Within r²SCAN, Ag2RhHfO5 (space group P-1) is found to have a crystal density of 8.51 g/cm3, a formation energy with respect to competing phases of 61 meV per atom, an energy of cohesion of 5.10 eV per atom and a total DOS at the Fermi energy of 0.15 per eV per atom.
V₂SiO₄ (space group Imma) was studied in r²SCAN, where its crystal density equals 4.56 g/cm3, its formation energy with respect to competing phases equals 25 meV per atom and its energy of cohesion equals 6.22 eV per atom.
α-nickel molybdate (space group C2/m) was studied in r²SCAN+U, where its crystal density equals 4.92 g/cm3 and its formation energy with respect to competing phases equals -61 meV per atom.
TaVSbTe₆ (space group P1) was studied in r²SCAN+rVV10, where its crystal density equals 7.00 g/cm3, its formation energy with respect to competing phases equals 44 meV per atom, its energy of cohesion equals 3.78 eV per atom and its total DOS at the Fermi energy equals 0.21 per eV per atom.